## Si-terminated tetragonal MoSi2(112) with an adlayer of P atoms, slab cell with a surface area of 1.24 nm²
rev-vdW-DF2 results
remark: the surface itself rearranges
work function of the adsorbate-covered surface at 7.3 per nm²: 5.24 eV
mean Bader charge per adsorbate at 7.3 per nm²: -0.98 e

## Cl in place of O in the W(001)/Hf0.5Zr0.5O2 (orthorhombic)/W(001) heterostructure, interface #1, 2.3 Å from the electrode's outermost atomic layer, first shell of 2 Hf and 1 W, 7.5×10¹³/cm²
LAK results
remark: one site in one model
change in the electrode's Bader electron count caused by the defect: 0.34
Q_Bader(Cl): -0.80 e

## hydroxylated alpha-phase Al2O3 (0001) with 15.3 × 10¹⁴ bridging OH groups per cm², C atom (in C5H5Ru; bonded to H, 2 C and Ru; one of 5 alike) of the adsorbed product of the step O-H* + RuCp2 → O-Ru(C5H5)* + CpH, surface coverage 0.73 nm⁻²
r2SCAN on r2SCAN+rVV10 geometries results
remark: the product may have lower forms
ground-state q_Bader(C): -0.11 e
final-state partial charge on C from Bader analysis, including the charge of the core hole: -1.18 e
core-hole-induced increase in the adsorbate's Bader electron count (overestimates CT): 0.22
CLS_max − CLS_min for C 1s over like atoms (initial state): 0.28 eV

## Si27C18O45H54 supercell representing low-k OSG (SiCOH) with 2 terminal methyls per 3 Si, one triplet O2 molecule, most stable location in one simulation box, center-to-nearest-atom distance in undisturbed glass: 3.13 Å, shortest contact: O···H 2.70 Å
r2SCAN on r2SCAN+rVV10 geometries results
remark: not checked against measurements; the glass is a bond-switching model; the search can miss sites where the gas takes an electron or reacts
E(host + dissolved gas) − E(host) − E(free gas): -0.10 eV

## NiAl in Pm-3m, Ga on Al's site
PBEsol on r2SCAN geometries results
remark: not checked against measurements
defect formation energy of dissolved Ga, chemical potentials fixed by bulk Ga and bulk Al: 0.50 eV

## cleavage of the Si–H bond in SiH(SiH3)2-H (Si cluster model) by aqueous OH⁻, 2 extra explicit H2O, [etchant] = 1 M, associative pathway
PBE0-D3(BJ)/SMD//B3LYP-D4 results
remark: this method missed its lab check; in ωB97M-V/SMD it lies below a neighboring minimum, so is no barrier from that side
free energy of the third activated complex (H transfer) relative to the sum of the individual reactant free energies at 25 °C: 41.2 kJ mol⁻¹

## Mo(110) surface covered by half a monolayer of oxygen on triply coordinated sites in a (2×1) pattern, aniline adsorbed, in-plane cell area 1.12 nm²
optB88-vdW//r2SCAN+rVV10 results
remark: not checked against measurements
adsorption energy of the intact molecule, negative when bound: -1.35 eV

## monoclinic HfO2 in P21/c, #14, Pd at the Hf position (Pd_Hf), spin state with total moment 1 μB for defect charge +1 and 0 μB for defect charge 0
DD-r2SCAN results
remark: the host itself traps this carrier about as well
ε(+/0) − Ev: 1.00 eV
Ec − ε(+/0): 5.58 eV